Formula; Symmetry; Case; Method; Remark; Result
CSe2 (carbon diselenide); Cmce, No. 64; -; TASK; -; effective mass of electrons 1.81 mₑ
VPt2S6 (vanadium platinum sulfide); R-3, No. 148; spins alternating (10-10) planes; r²SCAN+rVV10; -; net magnetization 0.00 μB/atom
CaO3Sb; R-3, No. 148; -; HSE; -; "E_onset (α = 10 μm⁻¹) 3.126 eV; power reflection coefficient at 589 nm 16.02 %; n(589 nm) 2.335; imaginary refractive index (589 nm) 0.000; n(193 nm) 2.214; imaginary refractive index (193 nm) 0.862"
HfCrRuAl intermetallic; F-43m, No. 216; +1.6% biaxial strain in the (111) plane; HSE; -; net magnetization 0.75 μB/atom
V3MoC4 (vanadium molybdenum carbide); Imma, No. 74; -; r²SCAN; -; "N(E) within ~0.4 eV of E_F 0.556 states/eV per atom; total energy with respect to the P4/mmm-ordered phase -5.990 meV atom⁻¹"
SnH4; I-43m; -; HSE06+D3; -; "calculated density 2.307 g/cm³; average nearest-neighbour interatomic distance 1.704 Å; average of the 4 shortest interatomic distances from the Sn site 1.704 Å"
CdSSnTe; P1, No. 1; -; r²SCAN; doubtful: it includes the strain energy of another functional's geometry; formation energy from the elements -0.39 eV/atom
Sc2C (discandium carbide); P-3m1, No. 164; -0.75% biaxial strain in the (0001) plane; HSE; -; cell volume per atom 17.7 Å3/atom